Task: estimate the CCSD(T) with measured sublimation enthalpies result for the reaction Ru(cod)(CO)3(g) + 8 O2(g) → Ru(s) + 8 CO2(g) + 3 CO(g) + 6 H2(g) (cod: 1,5-cyclooctadiene).
Answer: reaction enthalpy at 298 K -32.28 eV

Q: What does ωB97M(2) with measured sublimation enthalpies give for the reaction 1/2 [RhCl(PF3)2]2(g) + 1/2 chd(g) → Rh(s) + 1/2 C6H6(g) + 2 PF3(g) + HCl(g) (chd: 1,3-cyclohexadiene) (remark: the same calculation in ωB97M-V missed its lab check)?
A: The reaction enthalpy at 298 K is 0.95 eV.

Task: estimate the ωB97M-V with measured sublimation enthalpies result for MoF₆(g) + 3/2 CH₃OH(g) → Mo(s) + 3/2 CO(g) + 6 HF(g) (remark: this method missed its lab check).
Answer: reaction enthalpy at 298 K 0.94 eV

Q: What does ωB97M-V with measured sublimation enthalpies and rev-vdW-DF2's formation energy of the solid give for the reaction MoO2Cl2(g) + 5 SiH3CH3(g) → MoSi2(s) + SiCl2(g) + 2 SiO(g) + 15/2 H2(g) + 5 CH3(g) (remark: this method missed its lab check)?
A: The reaction enthalpy at 298 K is 10.19 eV.

Q: What does ωB97M-V with measured sublimation enthalpies and rev-vdW-DF2's formation energy of the solid give for the reaction TiCpCl3(g) + 5/2 [AlCl3]2(g) + 15/2 H2(g) → Al3Ti(s) + AlCp(g) + AlCl3(g) + 15 HCl(g) (remark: this method missed its lab check)?
A: The reaction enthalpy at 298 K is 18.88 eV.

Q: What does ωB97M-V with measured sublimation enthalpies give for the reaction 1/2 [IrCl3]2(g) + 3/2 SiH(CH3)3(g) → Ir(s) + 3/2 SiCl(CH3)3(g) + 3/2 HCl(g) (remark: this method missed its lab check)?
A: The reaction enthalpy at 298 K is -4.08 eV.